| Compound | Symmetry | System | Method | Remark | Result | measured |
|---|---|---|---|---|---|---|
| La₄Se₃SCl₄ | Pm | +1.2% equibiaxial strain in (001) | hybrid DFT (HSE06) | - | calculated smallest direct gap 2.214 eV | - |
| RuCu₃ | Cmmm | - | BEEF-vdW | - | density of states within about 0.2 eV of the Fermi level 0.399 states/eV per atom | - |
| HfZrPtSe₆ | Cm | - | r²SCAN+rVV10 | - | formation energy -1.14 eV/atom | - |
| ScNbB₂ | Amm2 | - | optB88-vdW | doubtful: it includes the strain energy of another functional's geometry | formation energy -0.61 eV/atom | - |
| ZrTiNSe | R3m | - | DFT (LDA) | - | density of states within about 0.2 eV of the Fermi level 0.538 states/eV per atom; mean Fermi velocity 4.159 10⁵ m/s | - |
| Au | Fm-3m | - | DFT-PBEsol | - | phonon-limited resistivity at 300 K 2.4 μΩ cm | resistivity = 2.2 μΩ cm (fcc, 300 K) |
| ZnPt₅ | C2/m | - | DFT (r2SCAN) | - | density 19.23 g/cm³; mean distance to the nearest neighbour 2.716 Å; lattice constant a 9.229 Å; lattice constant b 2.758 Å; lattice constant c 7.805 Å; β of the conventional cell 115.2 ° | - |
| Tl₆WO₁₂ | R-3 | - | PET-OMAD-S (machine-learned potential) | without LO-TO splitting | highest zone-center phonon frequency 784 cm-1 | - |
| ordered Sr₀.₂₅Ca₀.₇₅Hg₂ | Cm | - | PET-OMAD-S (machine-learned potential) | - | volume 25.1 Å³/atom | - |
| CaGeSeO₆ | P312 | - | hybrid DFT (HSE06) | - | mean electron effective mass 0.54 m_e | - |
| TiLi | P4/nmm | - | DFT (r2SCAN) | - | resistivity times mean free path, ρλ (in the basal plane) 14.01 10⁻¹⁶ Ω m²; resistivity times mean free path, ρλ (along c) 10.55 10⁻¹⁶ Ω m² | - |
| TiMoS₃Se | P3m1 | - | GFN1-xTB (tight binding) | doubtful: it relaxed to a cell whose proportions differ from the given one's by over 8% | bulk modulus 53 GPa | - |
| SrSb₂ | P2₁/m | - | r²SCAN-L | - | density of states within about 0.4 eV of the Fermi level 0.189 states/eV per atom | - |
| Ba₂AgSb | R3m | - | DFT (r2SCAN) | - | hole mass (harmonic mean over directions) 0.921 m_e | - |
| WV₂Ru₅ | Fmm2 | - | DFT (r2SCAN) | - | phonon-limited resistivity at 300 K 53.9 μΩ cm | - |
| InSbS₄ | I-4 | - | PET-OMat-S (machine-learned potential) | - | bulk modulus 10 GPa | - |